{"formula": "rhombohedral lanthanum aluminum oxide", "case": "O vacancy neighboring Ca incorporated on the La sublattice, ground-state structure at each charge state q", "xc": "HSE06", "remark": "rough, as the host's stress is far from linear; the pair may not be bound; not checked against measurements", "change in formation energy at a hydrostatic volume change of -1.5% (charge -1, Fermi level at the valence band top) [meV]": -64, "change in formation energy at a hydrostatic volume change of +1.5% (charge -1, Fermi level at the valence band top) [meV]": 53, "change in formation energy at +2% biaxial strain in the (001) plane (charge -1, Fermi level at the valence band top) [meV]": 14, "change in formation energy at -1% strain under uniaxial stress along [100] in the most favourable orientation (charge -1, Fermi level at the valence band top) [meV]": -111, "change in formation energy at +1% strain under uniaxial stress along [100] in the most favourable orientation (charge -1, Fermi level at the valence band top) [meV]": -43}
{"formula": "cubic yttrium(III) oxide", "sg": "#206", "case": "O vacancy neighboring Ge incorporated on the Y sublattice, ground-state structure at each charge state q", "xc": "HSE06", "remark": "not checked against measurements", "change in formation energy at a hydrostatic volume change of -1.5% (charge +1, Fermi level at the valence band top) [meV]": -94, "change in formation energy at a hydrostatic volume change of +1.5% (charge +1, Fermi level at the valence band top) [meV]": 75, "change in formation energy at -2% biaxial strain in the (001) plane in the most favourable orientation (charge +1, Fermi level at the valence band top) [meV]": -177, "change in formation energy at +2% biaxial strain in the (001) plane in the most favourable orientation (charge +1, Fermi level at the valence band top) [meV]": 32, "change in formation energy at -1% strain under uniaxial stress along [110] in the most favourable orientation (charge +1, Fermi level at the valence band top) [meV]": -55, "change in formation energy at +1% strain under uniaxial stress along [110] in the most favourable orientation (charge +1, Fermi level at the valence band top) [meV]": -12}